Formula; Space group; System; Method; Remark; ⁴⁷Ti quadrupolar coupling constant [MHz]
wurtzite aluminum nitride; -; complex formed by Al-site Zr and Al-site Ti (Zr(Al)–Ti(Al)), charge 0, spin 1, about Cs symmetry, nucleus: Ti with 4 N at 1.99 to 2.10 Å, part of the defect and with the most spin; PBEsol on HSE06 geometries; "not checked against measurements; the ground state is unsure"; 19.3
monoclinic ZrO2; P21/c; Sc on Zr's site next to Ti on Zr's site, charge 0, spin 1/2, about C1 symmetry, nucleus: Ti with 7 O at 1.81 to 2.44 Å, part of the defect, 4.21 Å from the atom with the most spin; r2SCAN on HSE06 geometries; "not checked against measurements; a lower, rearranged state exists"; 20.3
rutile titania; -; Ti-site Co (Co(Ti)), charge -1, spin 2, about D2h symmetry, nucleus: Ti with 6 O at 1.90 to 1.99 Å, 2.93 Å from the atom with the most spin, mean of 2 alike; r2SCAN on HSE06 geometries; "not checked against measurements; the ground state is unsure; the sign means little, as η is near 1"; 17.0
monoclinic hafnium dioxide; P21/c; complex formed by Hf-site Ti and Hf-site Sc (Ti(Hf)–Sc(Hf)), charge 0, spin 1/2, about C1 symmetry, nucleus: Ti with 7 O at 1.82 to 2.36 Å, part of the defect, 4.23 Å from the atom with the most spin; PBEsol on HSE06 geometries; "not checked against measurements; a lower, rearranged state exists"; 17.9